Br1 I1 Ni1, 2D sheet | r2SCAN | maximum site-projected spin moment 1.461 μ_B
orthorhombic SiS2 (space group Ibam) | PBE+D3(BJ) | harmonic average of the effective mass of holes over crystal directions 1.521 m_0
Rb3FeF6 (space group Fm-3m) | PBE+U | volume 20 Å³/atom
rhombohedral LaGaO3 (space group #167) | PBE | lowest optical phonon frequency at Γ (imaginary shown as negative) 15.74 cm⁻¹
Cd1 Mg1 O6 Sn2 (space group #146) | PBE+D3 | calculated lowest direct bandgap 1.641 eV
N11 Na3 V6 (space group #100) | r2SCAN | length of lattice vector a 10.44 angstrom | unit cell dimension c 5.097 angstrom | density ρ 3.160 g/cm^3 | ⟨dNN⟩ 1.907 angstrom | shortest N nearest-neighbour distance 1.759 angstrom | longest N–neighbour distance in the first coordination sphere 1.866 angstrom
CdCl2-type MnCl2 | LDA (remark: not the ground state) | maximum site-projected spin moment 4.325 μ_B
Co3 Pt4 Sn4 (space group #156) | PBEsol | density of states N(E) averaged over approximately EF ± 0.4 eV 0.812 states/eV per atom | spin polarisation in the vicinity of the Fermi level -8.92 % | maximum site-projected spin moment 0.546 μ_B
La2ZnTi3O10 (space group I-4m2), -0.8% biaxial strain in the (110) plane | PBE | out-of-plane strain normal to (110) 0.603 %
Ge1 Hf2 O6 (space group #5) | PBEsol | ΔEf -2.8 eV atom⁻¹
S2 Si1 Ti1 (space group #25), +1.5% uniaxial strain along [100] | PBE+D3(BJ) | total DOS at the Fermi energy 0.193 states/eV per atom | Fermi velocity averaged over the Fermi surface 4.305 10⁵ m/s | energy difference ΔE with respect to the unstrained lattice 1.387 meV per atom | σ_uniaxial (tensile > 0) 1.698 GPa
Ba2YTaO6 (space group Fm-3m) | PET-OMAD-S (machine-learned potential) | lowest optical phonon frequency at Γ (imaginary shown as negative) -88.75 cm⁻¹